compound; space group; system; method; remark; result
initially bare Rh(100), after adsorbing 10.5 S per nm²; -; reaction 1/2 S2(g) → S(surface), 1.15 nm² cell; r2SCAN+rVV10; "this method missed its lab check; a rebuilt layer, which a real surface needn't reach; its electronic state is in doubt; r2SCAN+rVV10's magnetism here may be an artefact"; "mean energy change of the reaction on going from zero to this coverage -2.86 eV; average reaction energy from 7.0 per nm² to this coverage -0.99 eV"
Si; -; (Ge_Si + Pt_Si) complex, net spin 0 μB at charge +2 and 1 μB at charge +1; HISS; "the pair isn't bound at some charges; this method missed its lab check"; "(2+/+) defect level above the top of the valence band 0.14 eV; (2+/+) defect level below the bottom of the conduction band 1.28 eV"
a 2-atom Zn cluster on Al(111); -; lowest form found, unreacted with the surface; DFT (PBEsol); the same calculation in r2SCAN+rVV10 missed its lab check; "binding energy per atom relative to isolated adatoms (positive = bound) 0.16 eV; E_(N−1) + E1 − EN (adsorbed clusters and isolated adatom) 0.31 eV; E_f/atom, referenced to the bulk metal 0.47 eV; cluster binding energy per atom with respect to atoms in vacuum (> 0 if bound) 1.12 eV"
non-crystalline Ga-Zn oxide of metal composition Ga:Zn = 1:2; -; "Ga atom (bonded to 4 O; 2.85 Å from the defect) at interstitial H (charge +1; as a hydroxyl; nearest metals Ga at 2.4 Å, Zn at 2.5 Å, Zn at 2.6 Å, Zn at 2.8 Å and Ga at 2.9 Å)"; r2SCAN meta-GGA; "not checked against measurements; a learned potential made the glass; includes a lasting rearrangement of the glass; without the cell's charged background, about 0.2 eV higher per unit of positive charge; with the core hole its sign may differ"; "initial-state Ga 1s core-level binding energy shift relative to the Ga average in the defect-free film 0.11 eV; initial-state chemical shift of the Ga 1s XPS binding energy from the same atom's defect-free value 0.02 eV"
monoclinic HfO2; P21/c; Y on Hf's site next to interstitial Cu, charge -1, spin 1/2, about C1 symmetry, nucleus: Cu with 3 O at 1.94 to 2.19 Å and 4 Hf at 2.57 to 2.75 Å, part of the defect and with the most spin; HSE06 hybrid DFT; "transition-metal guests' couplings missed their lab check; this charge is never the stable one"; "A_iso(⁶³Cu) 2027 MHz; dipolar ⁶³Cu hyperfine coupling A_dip (A∥ = A_iso + 2A_dip) 40.5 MHz"
bare monoclinic ZrO2(001); -; ordered monolayer of the thiol C18H38S (R-SH → RS* + H*, R = octadecyl, H* on a surface anion), 2.48 molecules per nm², 2 per cell; r2SCAN+rVV10 on rev-vdW-DF2 geometries; "not checked against measurements; the surface may rebuild to a lower form; includes a rearrangement of the surface"; energy change per molecule on reaction of the gas with the uncoated surface (negative if energy is released) -3.13 eV
non-crystalline Ga-Zn oxide of metal composition Ga:Zn = 1:5; -; "Zn atom (bonded to 4 O; to 5 O without the defect; 2.03 Å from the defect) at an O vacancy holding one H (charge +1; as H on metal; the missing O was bonded to 4 Zn; nearest metals Zn at 1.9 Å, Zn at 2.0 Å, Zn at 2.0 Å, Zn at 2.4 Å and Zn at 3.1 Å)"; r2SCAN meta-GGA; "not checked against measurements; a learned potential made the glass; without the cell's charged background, about 0.2 eV higher per unit of positive charge; with the core hole its sign may differ"; "initial-state Zn 1s core-level binding energy shift relative to the Zn average in the defect-free film 0.19 eV; initial-state chemical shift of the Zn 1s XPS binding energy from the same atom's defect-free value 0.38 eV"
bare θ-TaN(0001), ending in Ta; -; O atom (bonded to 3 Ta of the surface) of reacted acetic acid (split into C2H3O (on Ta), O (on Ta) and H (on Ta)), coverage 1.12 per nm²; r2SCAN+rVV10; "the surface is metastable, as it has a lower form; other products may be lower"; "shortest O–Ta bond length to the surface 2.04 Å; O-Ta bond length to surface (max) 2.09 Å; height above the topmost non-hydrogen atom of the adsorbate-free surface 1.2 Å"
CH2 adsorbed on Co/Si-terminated CoSi2(110); -; -; rev-vdW-DF2; -; "Bader net charge Q_ads -1.22 e; ΔΦ upon adsorption (1 adsorbate per 1.21 nm²) -0.17 eV; harmonic ν_max of the adsorbate 3027 1/cm"
orthorhombic Sb2Se3; Pnma; As on Se's site, on the 4c site with 5 Sb neighbours at a mean 3.00 Å, with the pure elements as reservoirs; r2SCAN+rVV10 with HSE06 band edges; not checked against measurements; "E_form (EF at midgap) 1.02 eV; stable charge state q at midgap EF -1 e"
reaction SiF3-OSi(OH)3 + HO2⁻ (aq, Si-O cleavage, anion O-O bond kept, SiO2 cluster model); -; 3 further explicit waters, etchant at 1 mol/L, an alternative to the lowest path found, associative path; ωB97M-V/C-PCM//B3LYP-D4; "this method missed its lab check; the vibrations don't confirm a saddle"; Gibbs free energy barrier at 25 °C (largest rise from the reactants or any preceding minimum) 53.8 kJ/mol
4H-SiC (P63mc) at a substitutional Se doping level of 7.6×10²⁰/cm³ (1.56% of Si lattice sites); -; periodic array of neutral dopants, site beside 4 C (quasi-cubic), at the undoped r2SCAN lattice, site symmetry 3m, no spin-orbit coupling; HSE06 on r2SCAN geometries; "not checked against measurements; another form is close in energy, and other methods may prefer it"; "ΔE of the lowest split CBM level (doped minus undoped) -0.114 eV; spectral weight (split conduction band edge, lowest level) 78 %; ΔE of the second-lowest split CBM level (doped minus undoped) 0.087 eV; spectral weight of the second-lowest sublevel of the split CBM 13 %"
amorphous CaMgSi2O6; -; one N2 molecule, at one cell's bottleneck, in a ring of 1 Ca, 1 Mg, 3 Si and 5 O atoms, centred 1.49 Å from the nearest atom of the undisturbed glass, closest contact N to O 2.34 Å; r2SCAN+rVV10; "a learned potential made the glass; bonds of the glass change; a lower path may be missing"; "jump length across the barrier 4.1 Å; maximum displacement of any glass atom between the initial and final states of the hop 1.7 Å; diffusion barrier of that individual hop from its less stable site, with coarser settings 0.50 eV; single-hop migration barrier from the deeper site (coarser settings) 1.92 eV"
an O vacancy near the interface of SiO2 on the polar faces of 4H-SiC; -; 5.2 Å into the amorphous SiO2 from interface 1, the Si face, (0001), of 4H-SiC against SiO2, total charge 0, reaction: Si-Si + NH3 → Si-NH2 + H-Si; HSE06 hybrid DFT; "one path at one site in one model; an end point may not be fully relaxed; the path dips below its start; the reactants have a lower arrangement; not checked against measurements"; formation energy of the initial state from the neutral site and gas-phase NH3 0.31 eV
Ir(cyclo[CCH2CH2CHCHCH2CH2CH])Cp adsorbed on Ir(100); -; -; r2SCAN+rVV10//rev-vdW-DF2; "the same calculation in rev-vdW-DF2 missed its lab check; an adsorbate's ring lies on the surface, and has nearly left its metal"; formation energy referenced to solid Ir and gas-phase CH4 and H2 10.94 eV
NH3-assisted hydrolysis of the In–O bond in the In2O3 cluster model In(OH)2(H2O)-OIn(OH)2(H2O) in aqueous solution; -; 3 further explicit waters, etchant at 1 mol/L, hydrolysis; ωB97M-V/C-PCM//B3LYP-D4; "this method missed its lab check; the change with temperature is unreliable; rough, as its top isn't a saddle; the metal has fewer neighbors than in many solids, so may react far more easily than its film; the metal may hold too few waters; ωB97M-V's barriers on metals are below measured ones; forms with a further bridge, which can be much lower, were left out"; log10 of the pseudo-first-order Eyring rate constant per bond in s⁻¹ at 80 °C and 1 mol/L etchant 6.1
Sn adatom on free-standing 1T-phase PtSe2 monolayer with a single Pt monovacancy; -; -; HSE06+rVV10 on r2SCAN+rVV10 geometries; "not checked against measurements; may not be converged; the atom pulls one of the sheet's from its place; a trap on the path costs more to leave; from below, a trap on the path costs more to leave; assumes that the spin changes freely; leaving the opening costs more"; "Ea for penetration of the sheet from above, from the landing site 1.12 eV; ΔE‡ for upward passage through the sheet, relative to the landing site on the lower face 1.13 eV"
amorphous InGaZnO4 of low density (5.24 g/cm³); -; "In atom (neighbours O at 2.03, 2.03, 2.13, 2.27 and 2.35 Å; nearest metal Zn at 3.08 Å; 3.29 Å from the defect) at an O vacancy holding one H (charge 0; as H on metal; the missing O was bonded to 2 In and 1 Ga; nearest metals Ga at 2.0 Å, In at 2.3 Å, In at 2.9 Å, Ga at 3.0 Å and In at 3.5 Å)"; LAK on r2SCAN geometries; "not checked against measurements; a learned potential made the glass; it may ionize in a larger cell; the isotropic part lacks core polarization; this form is never the stable one in HSE06"; "¹¹⁵In Fermi contact hyperfine coupling 307 MHz; ¹¹⁵In hyperfine interaction along the principal axis of weakest coupling 301 MHz; ¹¹⁵In A-tensor principal value (middle by absolute value) 302 MHz; principal ¹¹⁵In hyperfine coupling constant of greatest magnitude 317 MHz"
bare α-quartz SiO2(0001), siloxane-reconstructed; -; one impact of a neutral 50 eV Ar atom, incident along the normal, on a line that passes 1.66 Å from O at the top and 1.59 Å from O 0.2 Å below the top, slab at 0 K, depths below the host's highest atom, negative above it; r2SCAN molecular dynamics; one trajectory, not a mean; "projectile depth position (t = 28.4 fs) 1.00 Å; projectile depth position (t = 33.5 fs) 1.63 Å; projectile depth position (t = 44.2 fs) 2.87 Å; projectile depth position (t = 51.6 fs) 3.43 Å; projectile depth position (t = 177.1 fs) 4.46 Å; projectile depth position (t = 382.2 fs) 3.81 Å"
reaction SiCH3* → CH3* + Si* on Ni-terminated δ-Ni2Si(100) (axes b < a < c) precovered with 13.4 Si per nm²; -; 1.05 nm² cell; r2SCAN+rVV10//rev-vdW-DF2; "not checked against measurements; the surface itself rearranges"; energy change of the surface reaction, each species adsorbed on its own -0.72 eV
AlN; -; (Zn_Al + H_i) complex, net spin 0 μB at charge 0 and 1 μB at charge -1, in a metastable form at charge 0; r2SCAN meta-GGA; "one charge is never the lowest (negative U); one vibration describes it poorly; from an extrapolated curve; such barriers missed their lab check, and real ones can be far lower"; "electron capture barrier Eb (classical, CCD, initial charge state q = 0) 0.99 eV; Marcus-theory energy barrier to electron capture, initial charge 0 0.94 eV"
BN; F-43m; Si on B's site next to Si on B's site, charge +1, spin 1/2, about C2v symmetry, nucleus: B with 4 N at 1.53 to 1.58 Å, 2.55 Å from the atom with the most spin, mean of 2 alike; HSE06 hybrid DFT; in a test radical the isotropic part was over 25% off the all-electron value; "¹¹B Fermi contact term A_iso 8.06 MHz; dipolar hyperfine coupling T of ¹¹B (A∥ = a_iso + 2T) 1.51 MHz"
wurtzite GaN; P63mc; Be on Ga's site next to P on N's site, charge 0, spin 1/2, about Cs symmetry, nucleus: Ga with 3 N at 1.92 to 1.94 Å and 1 P at 2.24 Å, 2.24 Å from the atom with the most spin, mean of 2 alike; HSE06 hybrid DFT; the sign means little, as η is near 1; "e²qQ/h for ⁶⁹Ga -7.30 MHz; quadrupole asymmetry parameter 0.98"
theta-Al2O3; C2/m; Cl migration by the interstitial mechanism, path: the lowest for long-range travel along one line, charge +1; HSE06 hybrid DFT; "a rival form or path lies close; not checked against measurements"; "ΔVm (> 0 if the migration barrier rises under compression) -1.3 Å3; rate of change of the diffusion barrier with equibiaxial tensile strain in the (001) plane 40 meV/%; slope of the hopping barrier versus tensile strain for uniaxial loading along [100] -87 meV/%"